First-principles data

Cu2ZrSeS2 (C2/m, No. 12) | r2SCAN with spin–orbit coupling (remark: The undoped crystal's own electrons and holes change the coefficient by 10 μV/K or more up to 10¹⁸ per cm³ at 600 K and up to 10¹⁹ at 900 K, and the second set's often at heavier doping and lower temperature too. Those values hang on the gap, and on giving electrons and holes the same relaxation time. r2SCAN usually makes a gap too narrow. HSE06 gives these bands a gap of 1.23 eV) | undoped thermopower S at room temperature with relaxation time inversely proportional to the DOS: 368 μV K⁻¹ | undoped thermopower S at 600 K with relaxation time inversely proportional to the DOS: 39 μV K⁻¹
La-Fe-Ru compound La2FeRu3 (R-3m, No. 166) | r2SCAN with spin–orbit coupling | magnetocrystalline anisotropy constant: 1.13 MJ/m³ | magnetic anisotropy energy (MAE): 0.79 meV per magnetic atom | magnetic anisotropy field HK: 7.0 T | magnetic hardness parameter √(K/(μ₀M_s²)): 2.95 | upper limit of the energy product: 32 kJ/m³
Cs2HfF6 (cesium hafnium fluoride) (P-3m1, No. 164), aluminum replacing hafnium (AlHf), in the growth that favours it most | r2SCAN with HSE06 band edges (remark: further charges may be stable) | ΔHf (EF = E_VBM + Eg/2): -0.90 eV
V-Ga-Al compound V4GaAl4 (I4/mmm, No. 139) | DFT-r2SCAN | energy above the convex hull: 105 meV atom⁻¹